Simulation summary

formula; symmetry; system; theory; result
CdMg7S6Se2; P3m1; +3% biaxial strain in the (0001) plane, other dimensions held; SevenNet-0 (machine-learned potential); "strain energy per atom 15.40 meV/atom; avg. in-plane stress (+ = tension) 3.167 GPa"
Ti7Te; Fm-3m; -; MACE-MPA-0 (machine-learned potential); bulk modulus B 117 GPa